Computed values

compound & symmetry & method & remark & E$_{mix}$ (ref. CsTl$_2$NbTe$_4$ and CsIn$_2$NbTe$_4$, both I$\bar{4}$2m) [meV per atom] \\
\hline
CsTlInNbTe$_4$ & I222 & LAK & doubtful: it includes the strain energy of another functional's geometry & -4.039 \\